Calculated properties

compound  symmetry  system  method  remark  result
the reaction SiFI3* → SiI3* + F* on Si-terminated C54-TiSi2(111)  -  -  rev-vdW-DF2  not checked against measurements  Δ_rE for separately adsorbed species -0.73 eV
excess W atom in non-crystalline Ti47N33O20  -  relaxed from the largest voids, mean over sites  r²SCAN  a learned potential made the glass  atoms-in-molecules (AIM) charge on W at the saddle of the easiest diffusion jump 0.92 e; volume assigned to tungsten by Bader partitioning at the transition state of the lowest-activation-energy hop 16.7 Å^3; magnetic moment of W at the saddle point of the jump with the lowest migration barrier 0.0 Bohr magnetons; closest-atom distance from W at the transition state of the lowest-barrier diffusion hop 1.98 angstrom
Al silicate Al-O bond cleavage by H3PO4 (Al(OH)2(H2O)-OSi(OH)3 cluster, water as solvent)  -  3 further explicit waters, etchant at 1 mol/L, a path on which the metal first binds the new group  ωB97M-V/SMD//B3LYP-D4  this method missed its lab check; includes the metal's uptake of water; the metal may hold too few waters; forms with a further bridge, which can be much lower, were left out  relative electronic energy of the pre-reactive complex (separated reactants set to zero) -99.5 kJ/mol; electronic energy of the first saddle point (Al–O bond formation) measured from the separated reactants -72.6 kJ/mol; electronic energy of the first intermediate (bond intact, new non-water ligand on the metal) relative to the separated reactants -86.2 kJ/mol; ΔE_elec of transition state TS2 (2-fold H transfer) vs. separated reactants -75.2 kJ/mol; ΔE_el of INT2 vs. separated reactants (scissile bond intact, new non-aqua ligand on the metal) -130.8 kJ/mol; electronic energy of TS3 (2 H transfers) relative to the separated reactants -81.0 kJ/mol
the reaction Al(N(CH3)2)3* + TaCl5* → Al(N(CH3)2)3Cl* + TaCl4* on Al-terminated Al3Ta(110)  -  -  optB88-vdW//rev-vdW-DF2  the same calculation in rev-vdW-DF2 missed its lab check  transition-state energy relative to the separately adsorbed reactants 1.11 eV
reaction Me-amd* → CH3CNCH3* + CH3N* on RuAl(100)  -  Me-amd: N,N'-dimethylacetamidinate  non-spin-polarized r2SCAN+rVV10//rev-vdW-DF2  the same calculation in rev-vdW-DF2 missed its lab check; these minima needn't be the lowest  forward activation energy from the local minimum immediately preceding the transition state 0.183 eV; activation energy for the back reaction from the local minimum just after the saddle point 0.531 eV
monoclinic HfO2  P21/c  point defect Co_Hf, charge -2, spin 3/2, about C1 symmetry, nucleus: O with 3 Hf at 2.10 to 2.19 Å and 1 Co at 2.22 Å, 2.22 Å from the atom with the most spin  HSE  -  local p-channel spin population (PAW-sphere projection) 0.018 electrons
the reaction CH3C(C)C(C)CH2* → CH2C(C)C(C)CH2* + H* on Ru(10-15)  -  -  harmonic transition-state theory on RPBE//rev-vdW-DF2  -  log10 of the rate constant of the forward reaction in s⁻¹ at 200 °C 3.3; log10 of the rate constant of the forward reaction in s⁻¹ at 300 °C 4.9; log10 of the rate constant of the forward reaction in s⁻¹ at 400 °C 6.1; lg(k_rev/s⁻¹) at 300 °C, site-normalised, unit coverages 4.8
gaseous CoH(chd)  -  name: (1,3-cyclohexadiene)hydridocobalt  ωB97M-V//ωB97X-D3(BJ)  not checked against measurements; a ground state's spin is unsure  adiabatic electron affinity (AEA) 0.59 eV
RhAl  Pm-3m  boron trapped by the rhodium vacancy  RPBE on rescaled r2SCAN geometries  not checked against measurements  log10 of the vacancy-to-host-atom ratio at which half of the boron is trapped at 100 °C -17.4; log10 of the vacancy-to-host-atom ratio at which half of the boron is trapped at 400 °C -10.1; log10 of the vacancy-to-host-atom ratio at which half of the boron is trapped at 800 °C -6.8
BN  F-43m  O on N's site, net spin 1 μB at charge 0 and 0 μB at charge -1  HISS  one charge is never the lowest (negative U)  ΔQ (0/-1) 2.07 amu^½ Å; largest atom displacement on changing charge state, 0/-1 0.55 angstrom
Ta  Im-3m  in tension along [110], other stresses relaxed  GGA-PBEsol  past the first instability in r2SCAN  σ_true at 10% tensile strain 14.7 GPa; σ_true at 12.5% tensile strain 18.5 GPa; σ_true at 15% tensile strain 22.1 GPa; σ_true at 17.5% tensile strain 25.3 GPa; σ_true at 20% tensile strain 28.1 GPa; σ_true at 22.5% tensile strain 30.6 GPa
KNb4O5F  P4/mmm  r2SCAN structure  LAK + Boltzmann transport with a constant relaxation time  the same calculation in r2SCAN missed its lab check on Hall coefficients for a constant mean free path; a component's sign depends on the scattering that is assumed; so anisotropic that a polycrystal's value can lie far from the mean  low-field ordinary Hall constant at 295 K for a field applied along the a direction (positive if hole-like) -9.26 ×10⁻¹⁰ m³/C; ordinary weak-field Hall coefficient at 295 K with the field along the c axis (negative for electron-like carriers) 5.87 ×10⁻¹⁰ m³/C; direction-averaged ordinary low-field Hall coefficient R_H at 295 K (negative for electrons) -4.22 ×10⁻¹⁰ m³/C
wurtzite-type GaN with beryllium substituted on 4.17% and tin on 4.17% of the cation sites  -  stress-free, one quasi-random Ga44Be2Sn2N48 cell  HSE  not checked against measurements  electromechanical coupling factor kt² 1.6 %
the reaction RhCp(CO)2* + O* → RhCp(CO)* + CO2* on Rh(111)  -  -  RPBE//rev-vdW-DF2  a lower path, on which other bonds change too, may exist  transition-state energy relative to the separately adsorbed reactants 1.45 eV
one Mn atom on free-standing monolayer 1H-MoTe2 with O in place of one Te of the upper face  -  -  r2SCAN+rVV10  not checked against measurements; assumes that the spin changes freely  E_a for penetration of the sheet from above, from the landing site 1.43 eV; energy barrier for penetration through the sheet from below, measured from the landing site 0.62 eV; activation energy for penetration of the sheet from its lowest-energy site 1.49 eV
low-density amorphous InGaZnO4 (5.24 g/cm³)  -  O atom (bonded to 2 In and 1 Zn at 1.90 to 2.09 Å), defect-free, quenched sample 3  r²SCAN  such values missed their lab check; a learned potential made the glass  NQCC C_Q for ¹⁷O 3.91 MHz; η_Q 0.20
B2 YMg  Pm-3m  r2SCAN structure  r2SCAN with spin–orbit coupling + Boltzmann transport with a constant mean free path  the same calculation in r2SCAN missed its lab check; the mean Hall coefficient's sign depends on the scattering that is assumed  weak-field ordinary Hall coefficient at 295 K 1.71 ×10⁻¹⁰ m³/C
amorphous In-Ga-Zn oxide (In:Ga:Zn = 1:3:2)  -  Zn atom (neighbours O at 1.94, 1.97, 2.01 and 2.02 Å; nearest metal Ga at 3.17 Å; 5.7 Å from the defect) at an O vacancy holding one H (charge 0; as H on metal; the missing O was bonded to 1 In, 1 Ga and 2 Zn; nearest metals Ga at 1.6 Å, Zn at 1.9 Å, In at 2.6 Å, Zn at 2.6 Å and Zn at 3.6 Å)  HSE06 on r2SCAN geometries  not checked against measurements; a learned potential made the glass; it may ionize in a larger cell; the isotropic part lacks core polarization; this form is never the stable one in HSE06  a_iso(⁶⁷Zn) 14.3 MHz; smallest-magnitude principal value of the ⁶⁷Zn hyperfine tensor 13.6 MHz; intermediate-magnitude principal value of the ⁶⁷Zn hyperfine tensor 13.8 MHz; largest-magnitude principal value of the ⁶⁷Zn hyperfine tensor 15.6 MHz
the gas-phase ligand exchange HfF4 + SiH2Cl2 → HfClF3 + SiH2ClF  -  -  transition-state theory with Eckart tunneling on ωB97M-V//ωB97X-D3(BJ)  not checked against measurements  log10 of the high-pressure-limit rate constant (cm³ molecule⁻¹ s⁻¹) at 100 °C -18.0; log10 of the high-pressure-limit rate constant (cm³ molecule⁻¹ s⁻¹) at 200 °C -17.2; log10 of the high-pressure-limit rate constant (cm³ molecule⁻¹ s⁻¹) at 300 °C -16.7; log10 of the high-pressure-limit rate constant (cm³ molecule⁻¹ s⁻¹) at 400 °C -16.3
Si32C16O48H32 supercell representing OSG (SiCOH) with one CH2 bridge per three oxygen bridges  -  one NO molecule  r2SCAN+rVV10  not checked against measurements; the glass is a bond-switching model; the search can miss sites where the gas takes an electron or reacts; in some cells a lower site may be missing  activation energy for diffusion, from the most stable site to the top of the easiest path through the glass (median of 5 cells) 0.63 eV; migration energy E_m including zero-point energy (highest point of the easiest path across the glass, relative to the most stable site, 5-cell median) 0.65 eV
adsorbate-free InP(110)  -  reaction Zn(CH3)2(g) → ZnCH3* + CH3* (dissociative adsorption; ZnCH3 goes to the P atom and CH3 to the In atom) at two top atoms that surface each other across a trough (bare In and bare P), 1.47 nm² cell  RPBE//r2SCAN+rVV10  not checked against measurements  E_ads of the unreacted molecule (negative = bound) 0.31 eV; overall reaction energy, from the separated reactants to the product -0.04 eV
neutral Te atom interacting with a neutral Hg atom in vacuum  -  lowest electronic state found, spin-unrestricted  scalar-relativistic r2SCAN  -  expectation value of S² at a separation of 0.9 Å 2.00; expectation value of S² at a separation of 1 Å 0.00; expectation value of S² at a separation of 1.1 Å 0.00; expectation value of S² at a separation of 1.2 Å 0.00; expectation value of S² at a separation of 1.3 Å 0.00; expectation value of S² at a separation of 1.4 Å 0.00
amorphous Al2O3 between TiN(001) electrodes with 5.2 more O per nm²  -  Al atom (bonded to 5 O at 1.76 to 2.00 Å; 2.2 Å from the defect's centre; 4.0 Å into the amorphous Al2O3 from the electrode's outer plane) at an O vacancy (3.9 Å into the amorphous Al2O3 from the electrode's outer plane) in a stack  PBEsol ΔSCF on r2SCAN geometries  atoms' shifts narrowly missed their lab check; one small model of the interface; the stack has a lower, rebuilt form; the oxide's binding energies are probably too high  binding energy of the aluminum 2p core level from the Fermi energy, calibrated using one experimental line 74.44 eV
gas-phase ion-pair formation e⁻ + SnCl2(NHMe2) → SnCl2⁻ + HNMe2⁺ + e⁻  -  -  PBE0-D3(BJ)//ωB97X-D3(BJ)  not checked against measurements  minimum energy thermochemically required for the reaction at 0 K 7.59 eV